crystal & symmetry & system & experimental value & method & remark & result \\
\hline
Co3Cu2 & P-3m1 & - & - & MACE-MPA-0 (machine-learned potential) & - & VRH shear modulus G 66.05 GPa; E$_{VRH}$ 174.4 GPa; elastic constant C$_{11}$ 264.3 GPa; elastic constant C$_{12}$ 135.9 GPa; elastic constant C$_{13}$ 88.12 GPa; elastic constant C$_{33}$ 304.8 GPa \\
monoclinic NiPtZr$_2$ (010) surface & P2$_1$/m, No. 11 & 6.3 Å thick film & - & GGA-PBE & - & work function φ 3.81 eV \\
rhombohedral ClHLi$_2$ (11$\bar{2}$0) surface & R$\bar{3}$m, No. 166 & 11.6 Å thick film & - & r²SCAN & - & conduction band minimum below the vacuum level 1.41 eV \\
SiC & Amm2 & neutral Si vacancy (next to 3 C), under +3% of biaxial strain in the (001) plane (on the ordered crystal's own axes), 32-atom cell, Si-rich & - & GGA-PBEsol & - & E$_f$ 4.51 eV \\
monoclinic F$_8$PdPt (100) surface & C2, No. 5 & 13.5 Å thick film & - & GGA-PBE & - & average nearest-neighbor distance 1.925 angstrom; slab thickness between the outermost nuclei 13.19 angstrom; shortest interatomic distance 1.875 angstrom \\
orthorhombic indium monoantimonide (InSb) & Pmmn, No. 59 & (010) slab, 12.0 Å thick film & - & PET-OMat-S (machine-learned potential) & - & surface formation energy 0.23 J m⁻² \\
orthorhombic ordered Ga$_{0.5}$In$_{0.5}$As$_{0.75}$Sb$_{0.25}$ & Pmm2, No. 25 & - & - & GGA-PBEsol & - & heat of formation -0.19 eV atom⁻¹ \\
orthorhombic ordered Hf$_{0.5}$Zr$_{0.5}$Si (010) surface & Pmc2$_1$, No. 26 & 15.7 Å thick film & - & GGA-PBE & - & DOS near E$_F$ (about ±0.2 eV) 0.567 states/eV per atom \\
tetragonal titanium orthosilicate (TiSiO$_4$) & I4$_1$md, No. 109 & (110) slab, 4.4 Å thick film & - & RPBE & - & computed minimum vertical band gap 3.374 eV \\
keatite (SiO2) & P43212 & (001) surface, 4.6 Å film & SiO2 (amorphous): mean surface energy = 0.259 J/m² (296 K, surface enthalpy, dried precipitated silica gel, heat of solution calorimetry) & GGA-PBEsol & - & surface formation energy 1.39 J m⁻² \\
filled skutterudite As$_{12}$LaOs$_4$ & - & germanium substituting for arsenic (GeAs), 1/24 substitution & - & GGA-PBE & - & DOS near E$_F$ (about ±0.4 eV) 0.389 states/eV per atom \\
orthorhombic ordered Ga$_{0.5}$Al$_{0.5}$N & Pmc2$_1$, No. 26 & neutral nitrogen-site vacancy (VN) (site 1 of 2), vs. pure elements, 32 atoms/cell & - & MACE-MPA-0 (machine-learned potential) & - & E$_f$ 4.37 eV \\
orthorhombic Co$_2$PtSi$_6$ & Immm, No. 71 & - & - & PET-OMat-S (machine-learned potential) & - & heat of formation -0.46 eV atom⁻¹ \\
orthorhombic Pb$_2$Se$_3$Sn (100) surface & Immm, No. 71 & 4.3 Å thick film & - & GGA-PBEsol & - & surface formation energy 0.26 J m⁻² \\
L12 AlZr$_3$ (111) surface & - & 7.6 Å thick film & - & LDA & - & work function φ 4.25 eV \\
hexagonal boron nitride (BN) & P$\bar{6}$m2, No. 187 & silicon substituting for nitrogen (SiN) (site 1 of 2), 1/24 substitution & - & optB88-vdW & doubtful: it includes the strain energy of another functional's geometry & substitution energy 8.44 eV \\